Computed values

substrate-free HfO2 film 6 cation layers thick, cut parallel to the (001) plane of the monoclinic P21/c crystal, 2×1 cell, bare, doped with 2 Al for Hf and 1 O vacancy per 53 Å² cell, dopants in the second cation layer by PBEsol on r²SCAN+rVV10 geometries (remark: not checked against measurements) -> solution energy relative to corundum and monoclinic HfO2 0.944 eV per Al, change in the vacuum level difference across the slab relative to the undoped slab (surface closer to the dopants minus surface farther away) -0.10 eV